Calculated properties

Crystal; Case; Method; Remark; Lattice thermal conductivity (LTC) along the highest-LTC direction, HSE06-BTE, 300 K [W m-1 K-1]; HSE06-BTE average κ_lat at 300 K with no isotope scattering [W m-1 K-1]; a-axis lattice thermal conductivity at 300 K (BTE, HSE06) [W m-1 K-1]; κ_lat along the b axis at 300 K from the phonon Boltzmann equation in HSE06 [W m-1 K-1]; Component of the lattice thermal conductivity tensor along c at 300 K (DFT-HSE06, BTE) [W m-1 K-1]
double perovskite Ba2NiMoO6; temperature: 300; hybrid DFT (HSE06); without scattering by spins; 5.81; 5.88; 5.81; 5.81; 5.81